Relaxed structures from a DFT study of these cases:
- an N vacancy with added H near the interface of SiO2 on the polar faces of GaN
- an N vacancy near the interface of SiO2 on the polar faces of GaN

They can include metastable forms and reference structures, such as a clean host or a free molecule. Learned potentials proposed many of the starting structures, and made any amorphous part.

A periodic cell (Ga79H7N74O73Si33, charge +1, net moment 1 μB), relaxed in r2SCAN:
266
Lattice="11.4786 0 0 -0.4415 11.4701 0 0.483 -0.349 25.1699" pbc="T T T"
N 2.293 8.827 0.439
N 8.44 7.147 0.546
N 4.58 11.085 0.591
N 0.113 6.468 0.737
N 5.402 7.959 0.73
N 1.86 0.436 0.822
N 7.217 1.855 0.826
N 9.348 4.178 0.751
N 6.229 4.825 0.774
N 3.235 5.722 0.772
N 10.692 9.536 0.821
N 7.717 10.316 0.839
N 10.304 1.165 0.904
N 4.026 2.684 0.908
N 0.981 3.461 0.859
Ga 4.061 9.32 1.209
Ga 3.683 0.839 1.323
Ga 5.834 3.062 1.338
Ga 7.961 5.395 1.347
Ga 1.876 7.05 1.281
Ga 10.239 7.713 1.255
Ga 7.195 8.517 1.327
Ga 1.011 10.067 1.301
Ga 6.75 0.062 1.361
Ga 8.966 2.405 1.428
Ga 2.733 3.986 1.446
Ga 11.1 4.732 1.379
Ga 0.552 1.686 1.486
Ga 5.018 6.146 1.453
Ga 9.444 10.868 1.486
N 10.256 7.771 3.249
N 4.071 9.31 3.215
N 6.744 0.056 3.323
N 3.633 0.841 3.305
N 5.781 2.876 3.256
N 11.116 4.722 3.341
N 1.902 7.032 3.27
N 7.191 8.523 3.287
N 1.006 10.052 3.27
N 0.574 1.676 3.412
N 8.937 2.432 3.385
N 2.751 3.977 3.378
N 7.992 5.494 3.382
N 5.025 6.238 3.43
N 9.413 10.841 3.414
H 6.045 3.832 3.47
Ga 0.119 6.518 3.912
Ga 8.53 7.29 3.949
Ga 5.403 8.093 3.922
Ga 2.334 8.812 3.933
Ga 10.738 9.541 3.946
Ga 4.525 11.07 3.945
Ga 1.879 0.353 3.959
Ga 10.284 1.167 4.018
Ga 7.214 1.804 3.976
Ga 3.998 2.616 3.968
Ga 0.974 3.472 3.998
Ga 9.344 4.234 3.984
Ga 3.222 5.763 3.971
Ga 7.641 10.295 3.969
Ga 6.391 5.363 4.577
N 1.882 0.394 5.915
N 7.182 1.903 5.906
N 4.037 2.689 5.913
N 0.985 3.485 5.929
N 9.333 4.279 5.937
N 3.266 5.779 5.92
N 0.137 6.537 5.888
N 8.549 7.363 5.915
N 5.427 8.142 5.903
N 2.346 8.846 5.899
N 10.757 9.591 5.901
N 7.642 10.353 5.925
N 4.536 11.121 5.911
N 10.282 1.192 5.965
Ga 5.836 3.191 6.427
Ga 8.929 2.468 6.538
Ga 11.145 4.754 6.544
Ga 1.91 7.062 6.52
Ga 9.419 10.846 6.55
Ga 6.747 0.131 6.57
Ga 3.632 0.897 6.558
Ga 0.59 1.69 6.57
Ga 2.744 4.008 6.559
Ga 8.117 5.627 6.627
Ga 4.961 6.416 6.618
Ga 10.314 7.839 6.559
Ga 7.2 8.598 6.59
Ga 4.088 9.368 6.589
Ga 1.015 10.103 6.59
N 5.849 3.278 8.4
N 1.934 7.068 8.442
N 6.76 0.162 8.52
N 3.644 0.923 8.502
N 0.609 1.688 8.524
N 8.919 2.473 8.459
N 2.716 4.031 8.492
N 11.141 4.737 8.48
N 4.998 6.304 8.536
N 10.273 7.823 8.505
N 7.2 8.587 8.546
N 9.439 10.832 8.497
N 8.031 5.541 8.551
N 4.125 9.34 8.555
N 1.021 10.114 8.565
Ga 10.271 1.193 9.021
Ga 4.059 2.754 9.039
Ga 0.164 6.541 9.018
Ga 7.157 1.98 9.105
Ga 9.377 4.234 9.132
Ga 4.544 11.157 9.141
Ga 1.91 0.421 9.245
Ga 0.976 3.475 9.197
Ga 6.264 5.001 9.232
Ga 3.208 5.788 9.183
Ga 8.52 7.326 9.218
Ga 5.467 8.07 9.232
Ga 2.336 8.818 9.167
Ga 10.753 9.57 9.23
Ga 7.679 10.376 9.179
N 10.235 1.209 10.893
N 4.003 2.784 10.921
N 0.231 6.545 10.878
N 7.12 1.986 11.055
N 9.358 4.231 11.062
N 3.234 5.789 11.097
N 2.378 8.821 11.112
N 7.743 10.394 11.12
N 4.537 11.175 11.114
N 0.904 3.452 11.215
N 6.22 4.977 11.231
N 8.514 7.295 11.18
N 5.487 8.077 11.235
N 1.934 0.433 11.295
N 10.793 9.511 11.263
Ga 4.13 9.369 11.512
Ga 11.109 4.866 11.615
Ga 6.802 0.19 11.703
Ga 3.755 1.079 11.747
Ga 0.433 1.594 11.725
Ga 8.919 2.438 11.659
Ga 5.722 3.143 11.728
Ga 10.356 7.615 11.693
Ga 9.54 10.935 11.691
Ga 2.729 4.018 11.786
Ga 8.019 5.473 11.767
Ga 1.9 7.018 11.802
Ga 7.276 8.644 11.896
Ga 1.098 10.059 11.941
Ga 4.918 6.287 11.963
O 10.619 6.066 13.057
O 10.973 0.368 13.184
O 4.878 2.063 13.195
H 2.768 3.948 13.307
H 1.686 6.925 13.307
O 6.648 -0.144 13.439
O 8.926 2.004 13.418
O 8.17 5.329 13.553
O 7.41 8.956 13.685
O 1.457 9.778 13.683
O 4.814 6.376 13.782
Si 9.591 5.598 14.247
Si 9.823 0.956 14.252
Si 7.08 10.378 14.403
O 8.51 11.137 14.73
Si 4.954 2.437 14.809
O 6.059 3.645 14.863
O 3.181 8.088 14.884
O 10.124 4.259 14.95
Si 2.392 9.5 14.955
O 3.551 10.651 14.956
Si 3.943 6.679 15.116
O 3.501 2.923 15.32
O 2.825 5.497 15.312
O 9.621 6.842 15.279
O 10.576 1.703 15.466
O 5.427 1.21 15.735
O 0.973 3.53 15.664
O 6.112 10.259 15.709
Si 10.887 3.229 15.933
Si 2.488 4.037 15.925
O 7.381 5.836 16.032
Si 4.741 11.089 15.977
Si 6.778 4.312 16.162
O 1.555 9.554 16.322
Si 8.521 6.946 16.45
O 4.796 6.794 16.529
O 7.897 3.283 16.701
O 8.187 8.523 16.67
O 10.512 9.856 16.862
O 5.616 4.444 17.29
O 10.345 3.372 17.469
O 2.612 4.117 17.511
Si 0.503 9.573 17.523
Si 9.034 9.642 17.502
O 4.242 10.799 17.485
O 8.128 10.97 17.685
Si 5.269 5.937 17.849
O 9.121 6.467 17.874
Si 8.815 3.201 18.045
O 0.526 8.142 18.305
O 0.916 10.768 18.557
O 6.601 6.431 18.68
O 8.582 1.816 18.826
Si 2.749 4.86 18.921
O 4.057 5.824 18.906
Si 4.89 -0.196 19.02
Si 8.024 0.311 18.996
O 9.39 9.188 19.024
O 6.432 0.259 19.147
O 8.342 4.357 19.089
Si 8.131 5.966 19.063
O 1.458 5.785 19.23
O 3.995 1.135 19.277
Si 0.987 7.286 19.606
O 2.926 3.644 19.951
O 4.043 10.021 19.998
Si 1.208 -0.152 20.082
O 1.648 1.395 20.285
Si 3.134 2.084 20.279
O 2.257 8.043 20.259
O 8.167 11.08 20.345
Si 9.439 10.089 20.378
O 8.588 6.608 20.466
O 10.716 11.069 20.527
O 11.223 7.128 20.66
Si 2.886 9.367 20.943
O 1.72 10.479 21.079
Si 9.761 7.346 21.307
O 9.457 8.931 21.497
O 3.975 2.174 21.658
O 5.377 0.008 22.307
O 3.266 8.917 22.473
Si 4.844 1.44 22.782
O 9.661 6.708 22.827
O 4.907 4.433 23.54
O 1.141 7.597 23.494
O 5.737 8.906 23.452
O 6.052 2.21 23.565
O 11.066 4.547 23.593
O 2.323 4.981 23.638
O 1.102 1.155 23.711
O 9.745 2.205 23.674
O 8.367 4.42 23.66
O 6.957 6.502 23.68
O 7.793 -0.315 23.778
O 4.261 6.875 23.828
Si 2.295 8.665 23.766
O 9.912 10.607 23.828
Ga 5.599 10.656 23.756
O 3.693 0.965 23.905
Ga 6.604 3.989 23.946
Ga 0.762 5.867 23.943
O 8.327 8.559 23.861
O 1.614 10.15 23.869
Si 8.525 6.967 23.953
Ga 10.84 0.856 24.092
Si 9.78 3.748 24.088
Si 3.776 5.349 24.137
Si 5.728 7.503 24.122
Si 2.293 0.236 24.224
Si 8.448 10.104 24.232
H 7.738 1.431 24.972
H 1.478 3.08 25.004
H 11.118 9.31 24.974
H 4.483 2.355 25.062

A periodic cell (Ga79H7N74O73Si33, charge +1, net moment 1 μB), relaxed in r2SCAN:
266
Lattice="11.4786 0 0 -0.4415 11.4701 0 0.483 -0.349 25.1699" pbc="T T T"
N 2.316 8.856 0.433
N 8.48 7.241 0.463
N 9.419 4.171 0.643
N 4.605 11.123 0.607
N 6.267 4.894 0.719
N 3.235 5.738 0.7
N 0.135 6.488 0.688
N 5.42 8.024 0.666
N 1.035 3.469 0.833
N 10.727 9.583 0.81
N 7.733 10.374 0.832
N 1.905 0.471 0.851
N 10.332 1.193 0.885
N 7.205 1.932 0.879
N 4.123 2.731 0.965
Ga 8.059 5.448 1.132
Ga 1.894 7.069 1.247
Ga 10.279 7.753 1.209
Ga 4.083 9.356 1.209
Ga 11.149 4.744 1.317
Ga 5.008 6.218 1.327
Ga 7.203 8.569 1.29
Ga 1.045 10.1 1.312
Ga 6.766 0.123 1.382
Ga 3.731 0.891 1.352
Ga 8.989 2.43 1.393
Ga 2.777 4.006 1.431
Ga 0.576 1.711 1.492
Ga 5.894 3.195 1.489
Ga 9.467 10.899 1.482
N 8.168 5.533 3.108
N 1.918 7.046 3.244
N 10.29 7.8 3.209
N 4.103 9.318 3.225
N 3.691 0.905 3.342
N 11.186 4.727 3.283
N 5 6.261 3.286
N 7.185 8.558 3.25
N 1.035 10.08 3.281
N 6.754 0.14 3.351
N 0.586 1.683 3.418
N 8.952 2.429 3.354
N 5.881 3.219 3.425
N 2.78 3.983 3.371
N 9.422 10.849 3.411
Ga 6.395 5.034 3.792
Ga 8.541 7.316 3.836
Ga 9.426 4.22 3.861
Ga 3.234 5.771 3.943
Ga 0.134 6.528 3.882
Ga 5.423 8.047 3.918
Ga 2.355 8.818 3.927
Ga 10.755 9.554 3.942
Ga 1.918 0.386 3.964
Ga 10.289 1.172 4.016
Ga 7.192 1.921 4.006
Ga 4.097 2.695 4.003
Ga 1.012 3.476 3.994
Ga 7.636 10.329 3.965
Ga 4.548 11.082 3.961
N 9.307 4.248 5.844
Ga 7.749 5.424 5.835
N 8.461 7.249 5.832
N 1.88 0.379 5.923
N 0.96 3.471 5.931
N 3.248 5.746 5.902
N 0.113 6.513 5.864
N 5.421 7.991 5.908
N 2.342 8.817 5.895
N 10.722 9.534 5.902
N 7.614 10.318 5.929
N 4.537 11.073 5.931
N 10.258 1.167 5.968
N 7.135 1.953 5.956
N 4.072 2.705 5.964
Ga 8.914 2.465 6.538
Ga 11.085 4.742 6.523
Ga 1.893 7.03 6.508
Ga 10.23 7.752 6.53
Ga 9.399 10.812 6.548
Ga 6.738 0.13 6.58
Ga 3.639 0.878 6.565
Ga 0.572 1.671 6.568
Ga 5.817 3.218 6.648
Ga 2.717 3.989 6.572
Ga 7.178 8.528 6.572
Ga 4.103 9.289 6.583
Ga 0.996 10.068 6.576
Ga 4.969 6.237 6.659
H 7.853 5.547 7.841
N 1.903 7.031 8.437
N 6.746 0.135 8.537
N 3.624 0.89 8.516
N 0.583 1.659 8.525
N 8.897 2.454 8.47
N 2.691 4 8.514
N 11.099 4.706 8.471
N 10.225 7.781 8.49
N 7.182 8.541 8.546
N 9.415 10.801 8.499
N 5.817 3.221 8.575
N 4.966 6.259 8.607
N 4.116 9.3 8.555
N 0.998 10.078 8.554
N 7.98 5.5 8.85
Ga 10.247 1.161 9.026
Ga 0.128 6.511 9.012
Ga 4.005 2.708 9.106
Ga 4.527 11.12 9.146
Ga 1.883 0.384 9.237
Ga 7.154 1.933 9.174
Ga 0.944 3.449 9.198
Ga 9.376 4.18 9.194
Ga 3.167 5.761 9.217
Ga 5.447 8.029 9.25
Ga 2.318 8.784 9.152
Ga 10.729 9.532 9.214
Ga 7.656 10.336 9.182
Ga 8.504 7.331 9.291
Ga 6.17 4.954 9.394
N 10.207 1.175 10.903
N 0.2 6.511 10.876
N 3.965 2.749 10.985
N 7.108 1.948 11.114
N 9.342 4.192 11.121
N 3.201 5.755 11.136
N 2.355 8.789 11.097
N 7.721 10.354 11.13
N 4.517 11.141 11.129
N 0.877 3.42 11.22
N 8.495 7.272 11.245
N 1.906 0.399 11.287
N 5.466 8.043 11.264
N 10.773 9.477 11.258
N 6.18 4.937 11.358
Ga 4.104 9.333 11.517
Ga 11.093 4.836 11.641
Ga 6.784 0.146 11.729
Ga 0.408 1.56 11.727
Ga 8.905 2.401 11.71
Ga 10.342 7.587 11.721
Ga 9.52 10.899 11.697
Ga 3.722 1.032 11.767
Ga 5.695 3.093 11.801
Ga 2.689 3.986 11.827
Ga 8.001 5.44 11.83
Ga 1.867 6.997 11.806
Ga 7.25 8.618 11.939
Ga 1.078 10.029 11.925
Ga 4.878 6.265 12.023
O 10.628 6.048 13.081
O 10.954 0.333 13.195
O 4.871 2.03 13.24
H 1.648 6.952 13.314
H 2.689 3.927 13.351
O 6.647 -0.17 13.469
O 8.927 1.983 13.468
O 8.188 5.291 13.609
O 7.397 8.932 13.724
O 1.481 9.791 13.663
O 4.784 6.386 13.835
Si 9.825 0.924 14.284
Si 9.613 5.578 14.282
Si 7.073 10.356 14.441
Si 4.962 2.433 14.844
O 8.507 11.11 14.767
O 6.058 3.649 14.878
O 3.138 8.089 14.928
O 10.165 4.246 14.977
Si 2.388 9.522 14.956
O 3.564 10.655 14.954
Si 3.908 6.687 15.164
O 9.631 6.836 15.297
O 3.512 2.923 15.351
O 2.8 5.494 15.355
O 10.588 1.676 15.491
O 0.989 3.491 15.719
O 6.103 10.249 15.746
O 5.444 1.21 15.769
Si 10.9 3.201 15.965
Si 2.495 4.024 15.965
O 7.358 5.873 16.039
Si 4.737 11.091 15.996
Si 6.775 4.341 16.168
O 1.535 9.626 16.308
Si 8.515 6.967 16.451
O 4.764 6.811 16.571
O 7.908 3.328 16.707
O 8.191 8.547 16.658
O 10.5 9.902 16.851
O 5.615 4.463 17.3
O 10.348 3.357 17.494
O 2.645 4.1 17.548
Si 0.49 9.623 17.513
Si 9.024 9.677 17.489
O 4.205 10.818 17.495
O 8.108 10.998 17.681
Si 5.263 5.948 17.877
O 9.112 6.489 17.876
Si 8.812 3.222 18.06
O 0.529 8.186 18.283
O 0.9 10.814 18.551
O 6.597 6.447 18.698
O 8.555 1.839 18.834
Si 2.746 4.874 18.944
O 4.065 5.823 18.948
Si 4.862 -0.156 19.023
Si 7.998 0.334 18.993
O 9.385 9.223 19.01
O 6.407 0.289 19.137
O 8.35 4.381 19.104
Si 8.13 5.989 19.07
O 1.454 5.816 19.189
O 3.98 1.183 19.285
Si 0.994 7.318 19.574
O 2.887 3.678 20
O 4.017 10.07 20.008
Si 1.186 -0.122 20.081
O 2.271 8.059 20.23
O 1.64 1.414 20.31
Si 3.117 2.115 20.303
O 8.135 11.094 20.339
Si 9.426 10.13 20.361
O 8.596 6.646 20.461
O 10.684 11.132 20.504
O 11.236 7.16 20.631
Si 2.866 9.389 20.934
O 1.67 10.47 21.072
Si 9.779 7.391 21.278
O 9.482 8.973 21.475
O 3.96 2.198 21.68
O 5.366 0.041 22.315
O 3.256 8.939 22.457
Si 4.847 1.475 22.795
O 9.683 6.778 22.805
O 5.729 8.969 23.394
O 4.939 4.471 23.483
O 11.08 4.595 23.485
O 2.341 5.034 23.542
O 1.136 7.652 23.497
O 6.064 2.232 23.569
O 9.811 2.214 23.559
O 8.383 4.401 23.615
O 6.992 6.572 23.631
O 1.154 1.197 23.726
O 7.796 -0.222 23.802
O 4.287 6.909 23.785
Si 2.305 8.704 23.764
O 8.302 8.666 23.801
Ga 5.613 10.708 23.763
O 9.929 10.653 23.811
Ga 6.621 3.996 23.926
Ga 0.777 5.899 23.884
Si 8.542 7.088 23.901
O 1.653 10.2 23.881
O 3.732 1.021 23.957
Si 9.824 3.752 23.986
Ga 10.888 0.89 24.07
Si 3.791 5.378 24.065
Si 5.746 7.563 24.059
Si 8.456 10.192 24.227
Si 2.337 0.278 24.256
H 7.645 1.538 25.023
H 1.54 3.054 24.98
H 11.159 9.368 24.964
H 4.675 2.398 25.118

A periodic cell (Ga79H7N74O73Si33, charge +1, net moment 1 μB), relaxed in r2SCAN:
266
Lattice="11.4786 0 0 -0.4415 11.4701 0 0.483 -0.349 25.1699" pbc="T T T"
N 2.293 8.887 0.422
N 8.465 7.248 0.493
N 4.593 11.166 0.586
N 9.38 4.219 0.699
N 3.222 5.774 0.716
N 0.119 6.518 0.711
N 5.411 8.06 0.677
N 1.882 0.5 0.843
N 1.009 3.507 0.846
N 6.246 4.927 0.755
N 10.704 9.604 0.816
N 7.718 10.413 0.83
N 10.307 1.233 0.899
N 7.179 1.982 0.92
N 4.118 2.77 0.983
Ga 8.019 5.48 1.229
Ga 10.259 7.775 1.238
Ga 4.059 9.403 1.175
Ga 3.712 0.926 1.331
Ga 4.994 6.254 1.348
Ga 1.879 7.1 1.255
Ga 7.21 8.603 1.282
Ga 1.024 10.128 1.304
Ga 6.75 0.161 1.376
Ga 8.97 2.47 1.433
Ga 2.758 4.036 1.431
Ga 11.121 4.778 1.352
Ga 0.557 1.74 1.491
Ga 9.453 10.932 1.48
Ga 5.875 3.249 1.559
N 8.077 5.55 3.238
N 10.262 7.808 3.234
N 7.209 8.593 3.237
N 4.067 9.382 3.176
N 6.737 0.175 3.346
N 3.664 0.932 3.319
N 11.137 4.754 3.317
N 4.985 6.328 3.316
N 1.906 7.069 3.251
N 1.017 10.097 3.271
N 0.571 1.706 3.415
N 8.933 2.473 3.393
N 2.755 4.011 3.369
N 9.417 10.882 3.407
N 5.856 3.283 3.506
Ga 5.42 8.154 3.806
Ga 6.34 5.106 3.939
Ga 3.221 5.794 3.949
Ga 0.125 6.549 3.899
Ga 8.517 7.319 3.909
Ga 2.343 8.844 3.914
Ga 10.739 9.573 3.935
Ga 4.526 11.128 3.946
Ga 1.898 0.402 3.955
Ga 10.276 1.203 4.02
Ga 7.174 1.95 4.024
Ga 4.054 2.706 4.008
Ga 0.984 3.5 3.987
Ga 9.369 4.271 3.951
Ga 7.635 10.37 3.953
N 5.46 8.29 5.775
N 1.847 0.362 5.913
N 0.941 3.458 5.921
N 9.307 4.271 5.909
N 3.289 5.713 5.902
N 0.153 6.52 5.877
N 8.513 7.317 5.876
N 2.348 8.82 5.883
N 10.729 9.562 5.891
N 7.63 10.364 5.912
N 4.522 11.128 5.916
N 10.249 1.183 5.968
N 7.126 1.952 5.966
N 3.983 2.631 5.952
H 5.126 7.36 6.005
Ga 11.115 4.743 6.533
Ga 1.959 7.019 6.512
Ga 10.293 7.795 6.535
Ga 9.407 10.833 6.546
Ga 6.734 0.135 6.577
Ga 3.587 0.855 6.573
Ga 0.559 1.662 6.57
Ga 8.904 2.466 6.555
Ga 2.68 3.947 6.567
Ga 8.022 5.57 6.56
Ga 7.225 8.593 6.563
Ga 4.065 9.381 6.576
Ga 0.991 10.062 6.575
Ga 5.737 3.096 6.658
Ga 5.09 5.494 6.688
N 1.933 7.006 8.431
N 6.75 0.098 8.53
N 3.619 0.854 8.522
N 0.589 1.637 8.525
N 8.902 2.423 8.476
N 2.695 3.965 8.507
N 11.12 4.688 8.471
N 7.995 5.471 8.525
N 5.005 6.171 8.527
N 10.252 7.766 8.484
N 7.187 8.524 8.511
N 4.118 9.276 8.532
N 9.421 10.782 8.494
N 5.823 3.14 8.595
N 1.001 10.054 8.552
Ga 10.254 1.143 9.029
Ga 0.154 6.492 8.999
Ga 4.005 2.672 9.116
Ga 9.354 4.191 9.128
Ga 2.324 8.76 9.146
Ga 4.532 11.094 9.147
Ga 1.882 0.358 9.248
Ga 7.169 1.885 9.18
Ga 0.947 3.425 9.204
Ga 3.2 5.726 9.189
Ga 8.498 7.251 9.192
Ga 5.45 7.968 9.162
Ga 10.732 9.512 9.216
Ga 7.663 10.306 9.175
Ga 6.268 4.91 9.318
N 10.217 1.149 10.902
N 0.219 6.489 10.86
N 3.962 2.717 10.989
N 7.119 1.911 11.115
N 9.339 4.176 11.065
N 3.219 5.726 11.106
N 2.365 8.762 11.089
N 7.729 10.326 11.117
N 4.524 11.109 11.124
N 0.88 3.395 11.221
N 8.496 7.229 11.163
N 5.477 8 11.191
N 1.912 0.371 11.292
N 6.211 4.905 11.293
N 10.778 9.451 11.253
Ga 4.123 9.292 11.483
Ga 11.091 4.814 11.608
Ga 6.792 0.114 11.723
Ga 0.415 1.533 11.734
Ga 8.915 2.385 11.687
Ga 10.339 7.558 11.674
Ga 9.526 10.873 11.693
Ga 3.732 1 11.776
Ga 5.706 3.066 11.769
Ga 2.696 3.965 11.82
Ga 8.012 5.417 11.794
Ga 1.884 6.965 11.79
Ga 7.257 8.576 11.884
Ga 1.086 9.998 11.924
Ga 4.904 6.231 11.968
O 10.617 6.027 13.045
O 10.964 0.308 13.191
O 4.882 2.005 13.23
H 2.703 3.92 13.342
H 1.669 6.906 13.297
O 8.94 1.966 13.448
O 6.202 11.268 13.459
O 8.184 5.278 13.576
O 7.396 8.898 13.677
O 1.484 9.762 13.662
O 4.806 6.365 13.784
Si 9.826 0.902 14.27
Si 9.61 5.558 14.253
Si 7.076 10.315 14.415
O 8.509 11.079 14.738
Si 4.973 2.405 14.834
O 6.067 3.625 14.868
O 10.164 4.224 14.945
O 3.167 8.066 14.896
Si 2.4 9.489 14.947
O 3.564 10.634 14.957
Si 3.937 6.66 15.12
O 3.524 2.893 15.35
O 2.829 5.467 15.311
O 9.639 6.811 15.274
O 10.586 1.655 15.478
O 0.995 3.474 15.675
O 6.109 10.208 15.725
O 5.462 1.182 15.756
Si 10.907 3.185 15.935
Si 2.501 4.007 15.934
O 7.377 5.844 16.025
Si 4.75 11.063 15.987
Si 6.786 4.314 16.156
O 1.548 9.569 16.302
Si 8.53 6.945 16.433
O 4.793 6.781 16.529
O 8.205 8.527 16.635
O 7.919 3.3 16.693
O 10.51 9.887 16.847
O 5.629 4.44 17.291
O 10.363 3.351 17.467
O 2.623 4.111 17.517
Si 0.502 9.605 17.506
Si 9.03 9.657 17.476
O 4.227 10.8 17.493
O 8.113 10.978 17.666
Si 5.278 5.932 17.849
O 9.125 6.477 17.862
Si 8.83 3.206 18.041
O 0.526 8.181 18.3
O 0.921 10.809 18.526
O 6.609 6.43 18.678
O 8.581 1.823 18.817
Si 2.749 4.875 18.916
O 4.068 5.823 18.909
Si 4.878 -0.168 19.02
Si 8.012 0.322 18.977
O 9.379 9.199 18.999
O 6.421 0.286 19.129
O 8.367 4.367 19.085
Si 8.143 5.975 19.055
O 1.461 5.813 19.193
O 3.993 1.169 19.285
Si 0.998 7.312 19.586
O 2.902 3.672 19.963
O 4.034 10.061 20.01
Si 1.196 -0.126 20.054
O 2.276 8.054 20.24
O 1.644 1.413 20.284
Si 3.123 2.113 20.286
Si 9.432 10.113 20.345
O 8.145 11.083 20.325
O 8.605 6.629 20.451
O 10.694 11.113 20.472
O 11.241 7.149 20.646
Si 2.872 9.39 20.932
O 1.679 10.475 21.052
Si 9.777 7.38 21.28
O 9.479 8.964 21.468
O 3.948 2.219 21.674
O 5.343 0.072 22.321
O 3.245 8.954 22.464
Si 4.827 1.507 22.803
O 9.67 6.777 22.812
O 5.735 8.996 23.399
O 4.922 4.492 23.51
O 11.066 4.613 23.541
O 1.107 7.683 23.503
O 6.047 2.259 23.582
O 9.767 2.256 23.615
O 8.363 4.449 23.647
O 2.327 5.074 23.561
O 6.98 6.596 23.644
O 1.123 1.233 23.729
O 7.794 -0.201 23.79
O 4.284 6.936 23.794
Si 2.278 8.735 23.762
O 8.323 8.673 23.828
Ga 5.61 10.739 23.756
O 9.922 10.685 23.814
Ga 0.759 5.931 23.909
Si 8.536 7.086 23.918
O 1.635 10.235 23.866
O 3.704 1.066 23.962
Si 9.793 3.794 24.039
Ga 6.605 4.023 23.957
Ga 10.858 0.928 24.085
Si 3.778 5.412 24.081
Si 5.74 7.592 24.068
Si 2.311 0.314 24.249
Si 8.451 10.213 24.224
H 1.502 3.103 24.992
H 11.132 9.376 24.968
H 7.612 1.617 25.062
H 4.709 2.449 25.138
